Hf0.5Zr0.5O2:La (18.8 cat%) in the monoclinic P21/c phase with compensating V_O on 4.69% of sites, stress-free, one quasi-random Hf13Zr13La6O61 cell
functional: HSE06
remark: not checked against measurements; the monoclinic phase is strongly distorted
mean optical permittivity: 4.24

cyclo[C(CH3)CH2CH2CHCH] adsorbed on Rh(111)
functional: r2SCAN+rVV10//rev-vdW-DF2
remark: the same calculation in rev-vdW-DF2 missed its lab check; the slab's lower magnetic state isn't used
formation energy (against CH4(g) and H2(g)): 4.38 eV

HF on NH-terminated θ-TaN(0001), a complete NH layer occupying the next N sites, coverage 1.12 per nm², intact
functional: rev-vdW-DF2
remark: not checked against measurements; an idealized termination
adsorption energy (negative if bound): -0.39 eV

a-InGaZnO4 at a low density of 4.75 g/cm³, O atom (neighbours Ga at 1.94 Å (which has 4 O), Zn at 2.07 Å (4 O), In at 2.08 Å (4 O), Zn at 2.18 Å (4 O)), defect-free, quenched sample 8
functional: r²SCAN
remark: not checked against measurements; a learned potential made the glass
initial-state O 1s binding-energy shift (relative to its element's mean in the defect-free film): 0.62 eV

chlorinated monoclinic HfO2(-111) bearing 2.3 terminal Cl nm⁻² and 6.9 bridging Cl nm⁻², etch step *HfCl3 + HF(g) → *HfCl3-F + H (on 1 O) (HF splitting its H-F bond), 1.31 nm² cell
functional: r2SCAN+rVV10
remark: includes the strain of a crowded layer
length of the new Hf-F bond in the product: 1.94 Å

NTi2 in P42/mnm, Si_i
functional: optB86b-vdW on r2SCAN geometries
remark: not checked against measurements; a lower, disordered structure isn't counted; it pushes an atom of N off its site
solution energy (against bulk Si): 2.92 eV

amorphous Ga-Zn oxide (Ga:Zn = 1:5), O atom (neighbours Zn at 1.83 Å (which has 3 O), Zn at 1.89 Å (5 O), Zn at 1.94 Å (4 O); 3.22 Å from the defect) at an O vacancy (charge +2; the missing O was bonded to 4 Zn; nearest metals Zn at 2.3 Å, Zn at 2.7 Å, Zn at 2.8 Å, Zn at 3.4 Å and Zn at 3.7 Å)
functional: HSE06 ΔSCF on r2SCAN geometries
remark: not checked against measurements; a learned potential made the glass; without the cell's charged background, about 0.2 eV higher per unit of positive charge
core-level O 1s binding-energy shift (relative to its element's mean in the defect-free film): -0.92 eV

rhombohedral LiNbO3 in R3c, Al_Li
functional: r²SCAN
distance from the Al atom to its nearest neighbour, O (charge +2): 1.89 Å
displacement of the Al atom from the lattice site (charge +2): 0.15 Å
distance from the Al atom to its nearest neighbour, O (charge +1): 1.88 Å
displacement of the Al atom from the lattice site (charge +1): 0.16 Å